Calculated properties

| compound | symmetry | functional | tantalum 5d density of states at the Fermi energy per eV per tantalum atom | tungsten 5d density of states at the Fermi energy per eV per tungsten atom | manganese 3d density of states at the Fermi energy per eV per manganese atom |
|---|---|---|---|---|---|
| TaWMn4 | F-43m | r²SCAN | 0.77 | 0.82 | 0.86 |